Calculated properties

crystal & space group & system & functional & result \\
\hline
CuZn$_2$GaTe$_4$ & No. 121 & temperature: 900, carriers: holes, doping: 19 & r2SCAN meta-GGA & thermoelectric power factor (PF) anisotropy ratio, best/worst axis, with hole doping optimized for the best axis (AMSET, T = 900 K) 1.1; p-type zT_max at 900 K for an assumed κ$_{lat}$ 1.10; DP constant for holes 1.9 eV; high-frequency dielectric constant used as input to AMSET 9.4; static permittivity entered in the AMSET transport calculation 11.7; ħω_po 24 meV \\
Sc$_3$SbTe$_2$ & No. 164 & - & r2SCAN meta-GGA & r2SCAN electron-phonon resistivity at 300 K in the lowest-resistivity direction 38.33 μΩ-cm; ρ$_{max}$/ρ$_{min}$ over crystal directions in r2SCAN 1.16; phonon-limited resistivity at 77 K from the Ziman formula (r2SCAN) 7.83 μΩ-cm; r2SCAN phonon-limited TCR at 300 K 0.351 % per K; Drude relaxation time at 300 K (r2SCAN) 6.2 fs; intraband plasma energy at the r2SCAN level 4.33 eV \\
MnFe$_6$Ge & No. 65 & - & r2SCAN meta-GGA & ΔH$_f$ 0.0 eV per atom \\
scandium(III) sulfide (Sc$_2$S$_3$) & No. 70 & temperature: 300 & Boltzmann equation in r2SCAN & r2SCAN BTE lattice thermal conductivity at 300 K, averaged over x, y and z 5.32 W/mK; smallest principal value of the lattice thermal conductivity tensor at 300 K from the Boltzmann transport equation with r²SCAN 5.14 W/mK; κ$_{ph}$ anisotropy ratio (max/min, 300 K, r2SCAN-BTE) 1.07; mean fractional phonon linewidth ⟨Γ/ω⟩ at T = 300 K from r²SCAN 1.2 %; fractional contribution of intermode tunnelling to κ$_{ph}$ at T = 300 K from the phonon Boltzmann equation in r2SCAN 7.03 % \\